We ran HSE06 on CoN2W in P63mc, no. 186 (remark: not the ground state) and found that its magnetic moment is 0.7 μ_B/atom. When Ca3S8SnSr3 in R-3m, no. 166 is calculated with r²SCAN, the calculated band gap is 1.5 eV. When AlGaN3Sc in Imm2, no. 44 (biaxial ε∥ = -3%, (001) plane) is calculated with MACE-MPA-0 (machine-learned potential), the atomic volume is 10 Å3/atom. We ran rVV10 on ZnCdAl2Br8 in P1 (remark: without LO-TO splitting) and found that its maximum zone-center phonon frequency (no LO-TO splitting) is 419 cm^-1. We ran HSE06 on Ag2PbTe4Zn in I-4, no. 82 and found that its atomic volume is 33 Å3/atom. We ran PBEsol on Ba2Bi3 in Immm, no. 71 (biaxial ε∥ = -1%, (001) plane) (remark: without LO-TO splitting) and found that its maximum zone-center phonon frequency (no LO-TO splitting) is 112 cm^-1. We ran LDA on Ga5Pd in P-62m, no. 189 (remark: doubtful) and found that its N(E) within ~0.2 eV of EF is 0.338 states/eV per atom. We ran SCAN+rVV10 on Al5As2P3 in R3m, no. 160 and found that its formation enthalpy is -0.7 eV per atom. We ran r²SCAN on Li2S3Si in Cmc21, no. 36 (at p = 2 GPa) and found that its calculated band gap is 3.5 eV. We ran mBEEF on Hg2PbTe4Zn in Pmm2, no. 25 and found that its atomic volume is 36 Å3/atom. We ran MS2 on Co2SiTi in Fm-3m, no. 225 and found that its N(E) within ~0.2 eV of EF is 0.222 states/eV per atom, its Fermi velocity averaged over the Fermi surface is 4.205 10⁵ m/s, its spin polarisation in the vicinity of the Fermi level is 100 % and its maximum local spin moment is 1.104 μB. We ran r²SCAN on CGe5 in I-4m2, no. 119 and found that its N(E) within ~0.2 eV of EF is 0.062 states/eV per atom. When AgCu2Al in P4/mmm is calculated with MS-B86bl, the formation enthalpy is -0.1 eV per atom. When AlN6Sc5 in Cmmm, no. 65 is calculated with mTASK, the hole eff. mass (directional harmonic avg.) is 0.338 m_0. When Ba4O12PbZr3 in Im-3m, no. 229 (-0.8% axial strain in the [111] direction) is calculated with HSE06, the calculated Eg (direct) is 4.084 eV, the strain-induced change in total energy is 0.658 meV atom⁻¹ and the uniaxial normal stress (compression negative) is -1.772 GPa. We ran optB88-vdW on IrB (iridium monoboride) in P-6m2, no. 187 and found that its N(E) within ~0.2 eV of EF is 0.420 states/eV per atom, its Fermi velocity averaged over the Fermi surface is 4.231 10⁵ m/s and its relative energy E_rel (reference: P4/nmm structure) is -13.83 meV atom⁻¹. When B2 YRh in Pm-3m is calculated with PBEsol, the elastic constant C44 is 40.84 GPa, the νH is 0.359, the longitudinal wave velocity of the polycrystalline aggregate is 4.570 km s⁻¹, the transverse elastic wave velocity in the polycrystal is 2.146 km s⁻¹ and the Debye temperature from elastic constants is 267.9 K. We ran rVV10 on Sn3PtS6Se2 in P3m1 (-1.2% uniaxial strain along [11-20]) and found that its atomic volume is 23 Å3/atom. When GeMo2Si in Cmmm, no. 65 is calculated with LDA, the formation enthalpy is 0.0 eV per atom. We ran HSE06 on GaO3Y in R3c, no. 161 (remark: doubtful: it includes the strain energy of another functional's geometry) and found that its energy relative to the composition-weighted average of Ga2O3 and Y2O3 in their R-3c forms is 10.20 meV atom⁻¹. When IrRh5Ni3 in P31m is calculated with r2SCAN+rVV10, the N(E) within ~0.2 eV of EF is 1.241 states/eV per atom, the spin polarisation in the vicinity of the Fermi level is -8.78 % and the maximum local spin moment is 0.807 μB. We ran PBEsol+U on BaMnOS in P21/m, no. 11 and found that its magnetic moment is 0.0 μ_B/atom. We ran HSE06 on Pd2TiZr3 in P4mm, no. 99 and found that its N(E) within ~0.4 eV of EF is 0.564 states/eV per atom. When Pd3Se2 in R32, no. 155 is calculated with HSE06, the formation enthalpy is -0.4 eV per atom.